## ZnCdSn₂As₂P₂ in P1, no. 1
optB88-vdW results
energy of mixing ΔE_mix (reference states: ZnSnAsP and CdSnAsP, both in space group Cc): 6.109 meV/atom